DFT results

At the HISS level, a Si dangling bond (backed by two O and one Si) with added S near the interface of SiO2 on Si(110) (1.4 Å into the amorphous SiO2 from interface 1) (remark: one site in one model; a metastable level in HSE06; a lower structure may be missing; the passivant also bonds to other atoms; the same calculation in HSE06 missed its lab check) shows a (+1/0) charge transition level above the Si VBM of 0.58 eV and a (0/-1) charge transition level above the Si VBM of 0.13 eV.
At the HISS level, missing O atom near the interface of a HfSiO4 film on Si(001) (1.2 Å into the amorphous HfSiO4 from interface 2, the lower (001) face of Si against HfSiO4, at a site bonded to 1 Hf + 1 Si) (remark: one site in one model; one charge is only metastable; the same calculation in HSE06 missed its lab check) shows a (+1/0) charge transition level above the Si VBM of -0.10 eV.
At the HSE06 level, Ti on Si's site with added H near the interface of Si4O5N2 on Si(001) (3.1 Å into the Si from interface 1) (remark: one site in one model; the passivant doesn't stay bonded at the defect; includes a wider rearrangement of the stack; not checked against measurements) shows a (+1/0) charge transition level above the Si VBM of 0.14 eV.
At the TASK level, Pt on Si's site near the interface of Si3N4 on Si(001) (3.9 Å into the Si from interface 1) (remark: one site in one model; one charge is only metastable) shows a (+2/+1) charge transition level above the Si VBM of -0.65 eV, a (+1/0) charge transition level above the Si VBM of -0.11 eV and a (-1/-2) charge transition level above the Si VBM of 1.26 eV.